DFT results

| Crystal | Space group | System | Method | Remark | Result |
|---|---|---|---|---|---|
| Si with 4×10¹⁴ cm⁻³ B at +0.6% strain | - | - | VASP (PBEsol) | the next with an even envelope | separation from the next energy level 24.9 meV |
| B2 ZrPd | Pm-3m, no. 221 | - | r²SCAN | - | total magnetic moment per atom 0.00 Bohr magnetons per atom |
| rhombohedral ErAuH | R-3m, no. 166 | - | r²SCAN | - | E_form -0.70 eV atom⁻¹ |
| monoclinic BaYI5 | P2_1/m, no. 11 | Te replacing I (TeI) | r2SCAN+rVV10, against HSE06's band edges | - | position of the defect's donor level below E_CBM 2.27 eV; EA − EV of the dopant 1.21 eV; min(ET − EV, EC − ET) for the deepest defect level 1.21 eV |